| Formula | Space group | Theory | Result |
|---|---|---|---|
| Cu₃Fe₂(SeO₃)₆ | P2₁/c | r2SCAN+U | nearest-neighbour Se–O distance 1.68 Å; nearest-neighbour Cu–O distance 1.93 Å; nearest-neighbour Fe–O distance 1.96 Å |
| Y₃MgIn₂ | P4/mmm | r²SCAN | nearest-neighbour Y–In distance 3.23 Å; nearest-neighbour Y–Mg distance 3.25 Å |
| Sr2Pt4GeAs3 | P-4m2 | r²SCAN | nearest-neighbour Pt–As distance 2.52 Å; nearest-neighbour Pt–Ge distance 2.53 Å; nearest-neighbour Sr–Ge distance 3.34 Å |
| La₄NiAu₃ | Pmm2 | r²SCAN | nearest-neighbour La–Ni distance 3.00 Å; nearest-neighbour Ni–Au distance 3.00 Å; shortest Au–Au distance 3.08 Å; nearest-neighbour La–Au distance 3.13 Å |
| HfMnNi₆ | P6₃/mmc | r²SCAN | shortest Ni–Ni distance 2.41 Å; nearest-neighbour Mn–Ni distance 2.56 Å; nearest-neighbour Hf–Ni distance 2.57 Å |
| Rb2CuCl7 | I4/mmm | r2SCAN+rVV10 | nearest-neighbour Cu–Cl distance 2.18 Å; shortest Cl–Cl distance 2.28 Å; nearest-neighbour Rb–Cl distance 3.64 Å |
| AgCrTe4 | P2/m | r2SCAN+rVV10 | nearest-neighbour Cr–Te distance 2.71 Å; nearest-neighbour Ag–Te distance 2.72 Å |
| AgCu2GeF8 | P-1 | r2SCAN+U | nearest-neighbour Ge–F distance 1.80 Å; nearest-neighbour Cu–F distance 1.94 Å; nearest-neighbour Ag–F distance 2.26 Å |
| TiVB₄ | P6/mmm | r²SCAN | shortest B–B distance 1.73 Å; nearest-neighbour V–B distance 2.30 Å; nearest-neighbour Ti–B distance 2.36 Å |
| Cd2SnAs4 | Pnma | r2SCAN+rVV10 | shortest As–As distance 2.44 Å; nearest-neighbour Sn–As distance 2.61 Å; nearest-neighbour Cd–As distance 2.67 Å |
| RbAu2As | Cmcm | r2SCAN+rVV10 | nearest-neighbour Au–As distance 2.44 Å; nearest-neighbour Rb–Au distance 3.48 Å |
| LaYCu₂Ga₂ | P3̄m1 | r²SCAN | nearest-neighbour Cu–Ga distance 2.53 Å; nearest-neighbour Y–Cu distance 2.97 Å; nearest-neighbour La–Ga distance 3.29 Å |
| Ta₃Se₄S₂ | P3m1 | r2SCAN+rVV10 | nearest-neighbour Ta–S distance 2.49 Å; nearest-neighbour Ta–Se distance 2.59 Å |
| K₂Ni₂HfSe₄ | P1̄ | r²SCAN | shortest Ni–Ni distance 2.37 Å; nearest-neighbour Ni–Se distance 2.37 Å; nearest-neighbour Hf–Se distance 2.68 Å; nearest-neighbour K–Se distance 3.23 Å |
| SrCa4O5 | C2/m | r²SCAN | nearest-neighbour Ca–O distance 2.35 Å; nearest-neighbour Sr–O distance 2.50 Å |
| C₇H₁₃N₃O₃ | P2₁ | r2SCAN+rVV10 | nearest-neighbour H–N distance 1.02 Å; nearest-neighbour C–H distance 1.09 Å; nearest-neighbour C–O distance 1.24 Å |